DFT (r2SCAN) predicts that Y$_3$Te$_2$ (Pnma, no. 62) has a root-mean-square Fermi velocity of 3.26 10⁵ m/s, a plasma frequency along a of 1.38 eV, a plasma frequency along b of 2.54 eV and a plasma frequency along c of 1.53 eV.